Calculated properties

formula & space group & method & result \\
\hline
CaSnS2F & P4/nmm & r²SCAN+rVV10 & density of states at the Fermi level with spin-orbit coupling 0.13 per eV per atom \\
C1b MnAuSb & - & r²SCAN & density of states at the Fermi level with spin-orbit coupling 0.34 per eV per atom \\
NbCoAu & I4mm & r²SCAN & density of states at the Fermi level with spin-orbit coupling 0.32 per eV per atom \\
In15Sn4Bi & P4/mmm & r²SCAN & density of states at the Fermi level with spin-orbit coupling 0.48 per eV per atom \\
Ta3WB4 & Amm2 & r²SCAN & density of states at the Fermi level with spin-orbit coupling 0.28 per eV per atom; atomization energy per atom with SOC 7.63 eV atom⁻¹ \\
As2Po & P-3m1 & r²SCAN+rVV10 & density of states at the Fermi level with spin-orbit coupling 0.09 per eV per atom \\
YScIr2Ga4 & Amm2 & r²SCAN & density of states at the Fermi level with spin-orbit coupling 0.56 per eV per atom \\
Y6SiP2Te3 & C2/m & r²SCAN+rVV10 & density of states at the Fermi level with spin-orbit coupling 0.33 per eV per atom \\
Sr3Pt8Bi & R3m & r²SCAN & density of states at the Fermi level with spin-orbit coupling 0.51 per eV per atom \\
Hf6Ga2Al & P-62m & r²SCAN & density of states at the Fermi level with spin-orbit coupling 0.78 per eV per atom \\
La2Pt4Sn3Ge & P-4m2 & r²SCAN & density of states at the Fermi level with spin-orbit coupling 0.51 per eV per atom \\
Tl2U2ZrSe6 & C2/m & r²SCAN+rVV10 & density of states at the Fermi level with spin-orbit coupling 0.09 per eV per atom \\